First-principles data

r2SCAN predicts that Li3BiSiO5 (Pna21) has an optical dielectric constant calculated with r2SCAN of 3.57.

r2SCAN+rVV10 gives the (100) surface of La3Pd4Ga7 (C2/m) an E_surf of 1.30 J/m2.

r2SCAN+rVV10 gives interstitial H in Hg2BeTe3 (Cmc21) a V(host + one H atom) − V(host) of 20.8 Å^3 and a net cell magnetic moment change ΔM for one added H atom of 0.00 Bohr magnetons.

r2SCAN predicts that LiSc2O (R-3m) has a magnetic moment of 0.00 Bohr magnetons per atom.